According to HSE12+SOC, the (110) cubic Zr-Ir-Zn compound ZrIr2Zn surface [Fm-3m, no. 225] (slab thickness = 6.6 Å) (remark: doubtful) has a near-Fermi-level density of states (DOS, window half-width ≈ 0.2 eV) of 0.362 states/eV per atom. According to N12, Ta2NbWC4 [R3m] (remark: doubtful: it includes the strain energy of another functional's geometry) has a formation enthalpy of -0.46 eV/atom.